the aqueous cleavage of the Sn-N bond of SnF3-NHSn(OH)3 (a cluster model of the oxidised surface of a nitride of Sn) by acid hydrolysis with H3O⁺, 3 further explicit waters, etchant at 1 mol/L, hydrolysis
functional: LC-ωPBE-D3(BJ)/SMD//B3LYP-D4
remark: this method missed its lab check; the metal has fewer neighbors than in many solids, so may react far more easily than its film; the metal may hold too few waters; ωB97M-V's barriers on metals are below measured ones; forms with a further bridge, which can be much lower, were left out
maximum Gibbs energy rise from the reactants or any minimum to a later transition state at 25 °C: 94.9 kJ mol⁻¹
log10(k_Eyring/s⁻¹) per bond at 25 °C with 1 mol/L etchant: -3.8

hydrolytic Zr–N bond cleavage with H3O⁺ in acidic aqueous solution (oxidised zirconium nitride surface modelled as a ZrF3-NH2 cluster), hydrolytic pathway, 1 M etchant, 3 added explicit waters
functional: r²SCAN-D4/SMD//B3LYP-D4
remark: this method missed its lab check; the metal has fewer neighbors than in many solids, so may react far more easily than its film; the metal may hold too few waters; ωB97M-V's barriers on metals are below measured ones
maximum Gibbs energy rise from the reactants or any minimum to a later transition state at 25 °C: 46.0 kJ mol⁻¹
log10(k_Eyring/s⁻¹) per bond at 25 °C with 1 mol/L etchant: 4.7